Computed values

With DFT (r2SCAN), we obtain for orthorhombic In₃La₄Pt (No. 25) a ΔH_f of -0.7 eV per atom.
Calculations on orthorhombic S₃SeSnSr₂ (No. 40) with DFT (r2SCAN) yield a ΔH_f of -1.6 eV per atom.
Calculations on tetragonal Br₅NiTl₂ (No. 107) with DFT (LDA) (remark: doubtful: it includes the strain energy of another functional's geometry) yield a ΔH_f of -0.8 eV per atom.
With hybrid DFT (HSE06), we obtain for rhombohedral C₂Ta₃ (No. 166) (remark: doubtful: it includes the strain energy of another functional's geometry) a ΔH_f of -0.8 eV per atom.
With PET-MAD-S 1.6 (machine-learned potential), we obtain for orthorhombic GeSSe (No. 24) a ΔH_f of -0.4 eV per atom.
Calculations on cubic AlHfIrSr (No. 216) with hybrid DFT (HSE06) yield a ΔH_f of -0.2 eV per atom.
With PET-OMAD-S (machine-learned potential), we obtain for MgCuAl (Cmcm) a ΔH_f of -0.1 eV per atom.
With DFT (r2SCAN), we obtain for rhombohedral Cd₂Pb₂SeTe₃ (No. 160) a ΔH_f of -0.5 eV per atom.